Computed values

According to r2SCAN+rVV10, one N2 molecule in amorphous CaMgSi2O6 (at one cell's lowest site, centred 2.09 Å from the nearest atom of the undisturbed glass, closest contact N to O 2.60 Å) (remark: not checked against measurements; a learned potential made the glass; bonds of the glass change) has a binding energy of the dissolved species in the host (free gas as zero, negative if bound) of 0.61 eV and a vibrational zero-point contribution to the solution energy E_sol of 0.05 eV.

At the PBEsol on r2SCAN geometries level, Ta-site Sb (Sb_{Ta}) in tetragonal Ta4N5 (space group I4/m) (rich limits set by the pure elements or spontaneous vacancies, ignoring other compounds) (remark: not checked against measurements) shows a Sb impurity formation energy in the Ta-rich limit, referenced to bulk Sb of 6.64 eV and a Sb impurity formation energy in the N-rich limit, referenced to bulk Sb of 3.81 eV.

At the HSE06 on r2SCAN geometries level, an extra Rh atom in amorphous CaMgSi2O6 (charge +2, Fermi level at mid-gap, mean over cells' lowest sites) (remark: not checked against measurements; a learned potential made the glass) shows an E_sol (ref. free Rh atom) of -2.29 eV.

According to DFT-r2SCAN, an interstitial B atom (B_{i}) in cubic wolfram (W) (space group Pm-3n) (most stable site, B next to 7 W, B taken from α-rhombohedral B) (remark: this method missed its lab check on heats of solution) has a solution energy without ZPE correction of 1.89 eV.

At the PBEsol on r2SCAN geometries level, an extra B atom in amorphous MoN (relaxed from the largest voids, mean over sites) (remark: not checked against measurements; a learned potential made the glass; an estimate, as the glass settled further at some sites) shows a solution energy referenced to bulk B of -0.44 eV.

According to RPBE on r2SCAN geometries, a substitutional Nb atom (Nb_{Re}) in hexagonal rhenium (Re) (space group P63/mmc) (remark: not checked against measurements) has a solution energy of Nb relative to bulk Nb of 0.61 eV.

According to RPBE on r2SCAN geometries, Al-site Y (Y_{Al}) in cubic ruthenium monoaluminide (RuAl) (space group Pm-3m) (remark: not checked against measurements) has a heat of solution of yttrium (references: bulk Y and bulk Al) of 1.85 eV.

According to PBEsol on r2SCAN geometries, Mo-site Pd (Pd_{Mo}) in cubic Mo3Al (space group Pm-3n) (remark: not checked against measurements) has a heat of solution of palladium (references: bulk Pd and bulk Mo) of 0.85 eV.

According to RPBE on rescaled r2SCAN geometries, interstitial O in NiSi (space group Pnma) (most stable site, O taken from H2O with release of H2) (remark: not checked against measurements) has a solution energy without ZPE correction of 2.71 eV and an energy of dissolution (r2SCAN ZPVE included) of 2.51 eV.

According to optB86b-vdW on r2SCAN geometries, Al-site Mg (Mg_{Al}) in cubic IrAl (space group Pm-3m) (remark: not checked against measurements) has a heat of solution of magnesium (references: bulk Mg and bulk Al) of 0.22 eV.

At the RPBE on r2SCAN geometries level, Pd on Zr's site in ZrN (space group Fm-3m) (rich limits set by the pure elements or spontaneous vacancies, ignoring other compounds) (remark: not checked against measurements) shows a Pd impurity formation energy in the Zr-rich limit, referenced to bulk Pd of 3.71 eV and a Pd impurity formation energy in the N-rich limit, referenced to bulk Pd of 1.74 eV.

According to PBEsol on rescaled r2SCAN geometries, N trapped at a vacancy of Ir in IrO2 (space group P42/mnm) (N next to 1 O, host O displaced off the lattice sites, including the vacancy's formation, N taken from NH3 with release of H2, removed Ir referred to the pure element) (remark: not checked against measurements) has a solution energy without ZPE correction of 5.27 eV and an energy of dissolution (r2SCAN ZPVE included) of 4.92 eV.

At the RPBE on r2SCAN geometries level, Hf on Rh's site in RhSi (space group Pnma) (rich limits set by the pure elements or spontaneous vacancies, ignoring other compounds) (remark: not checked against measurements; may not be converged with the cell's size) shows a Hf impurity formation energy in the Rh-rich limit, referenced to bulk Hf of 1.46 eV and a Hf impurity formation energy in the Si-rich limit, referenced to bulk Hf of -0.12 eV.

According to DFT-r2SCAN, Mo on Si's site in RuSi (space group Pm-3m) (rich limits set by the pure elements or spontaneous vacancies, ignoring other compounds) (remark: not checked against measurements) has a Mo impurity formation energy in the Ru-rich limit, referenced to bulk Mo of 2.28 eV and a Mo impurity formation energy in the Si-rich limit, referenced to bulk Mo of 2.55 eV.

According to DD-PBE0 on r2SCAN geometries, an extra Mo atom in OSG (SiCOH) in which one quarter of the bridges are CH2 (charge 0, mean over cells' lowest sites) (remark: not checked against measurements; the glass is a bond-switching model; this method may prefer other sites) has an E_sol (ref. free Mo atom) of -0.34 eV.

According to HSE06 on r2SCAN geometries, amorphous La2Si2O7 with one added Ir atom (charge +1, Fermi level at mid-gap, mean over cells' lowest sites) (remark: not checked against measurements; a learned potential made the glass) has an E_sol (ref. free Ir atom) of -3.68 eV.

According to RPBE on r2SCAN geometries, amorphous W50Si20N30 with one added Ga atom (relaxed from the largest voids, mean over sites) (remark: not checked against measurements; a learned potential made the glass; the glass settled further at some sites) has a solution energy referenced to bulk Ga of 0.81 eV.

According to DFT-r2SCAN, Ir-site Cu (Cu_{Ir}) in orthorhombic iridium monosilicide (IrSi) (space group Pnma) (rich limits set by the pure elements or spontaneous vacancies, ignoring other compounds) (remark: not checked against measurements) has a Cu impurity formation energy in the Ir-rich limit, referenced to bulk Cu of 0.81 eV and a Cu impurity formation energy in the Si-rich limit, referenced to bulk Cu of -0.66 eV.

According to PBEsol on r2SCAN geometries, Si-site Na (Na_{Si}) in hexagonal niobium disilicide (NbSi2) (space group P6222) (remark: not checked against measurements) has a heat of solution of sodium (references: bulk Na and bulk Si) of 3.54 eV.

At the RPBE on r2SCAN geometries level, Al-site Au (Au_{Al}) in tetragonal Ru2Al3 (space group I4/mmm) (the lowest of the inequivalent sites, rich limits set by the pure elements or spontaneous vacancies, ignoring other compounds) (remark: not checked against measurements) shows an Au impurity formation energy in the Ru-rich limit, referenced to bulk Au of 0.95 eV and an Au impurity formation energy in the Al-rich limit, referenced to bulk Au of 2.07 eV.

At the DFT-r2SCAN level, Zr-site Au (Au_{Zr}) in hexagonal zirconium boride (ZrB2) (space group P6/mmm) (remark: not checked against measurements; may not be converged with the cell's size) shows a heat of solution of gold (references: bulk Au and bulk Zr) of 6.74 eV.

At the PBEsol on rescaled RPBE geometries level, an interstitial He atom (He_{i}) in cubic cobalt metal (Co) (space group Fm-3m) (ferromagnetic, most stable site, He next to 4 Co, He taken from He gas) (remark: not checked against measurements) shows a solution energy without ZPE correction of 4.50 eV and a ZPE-corrected solution energy (ZPE from RPBE) of 4.58 eV.

At the PBEsol on r2SCAN geometries level, an interstitial Co atom (Co_{i}) in orthorhombic titanium monosilicide (TiSi) (space group Pnma) (remark: not checked against measurements) shows a solution energy of Co relative to bulk Co of 1.41 eV.

According to RPBE on r2SCAN geometries, an interstitial Rh atom (Rh_{i}) in tetragonal tungsten silicide (WSi2) (space group I4/mmm) (remark: not checked against measurements; may not be converged with the cell's size) has a solution energy of Rh relative to bulk Rh of 3.53 eV.